DFT results

Formula, Space group, Functional, E_f [eV/atom]
La3RhAu5, "Amm2, No. 38", r²SCAN, -0.83